Calculations on Si-on-Al substitutional defect near the amorphous Al₂O₃/amorphous SiO₂ heterointerface (0.1 Å deep in the a-Al₂O₃ layer measured from interface 2, bonded to 4 O) with TASK (remark: one site in one model; a metastable level in HSE06; includes a wider rearrangement of the stack; not converged with the cell's size; the same calculation in HSE06 missed its lab check) yield a 0/-1 CTL referenced to the VBM of amorphous Al₂O₃ of 2.92 eV.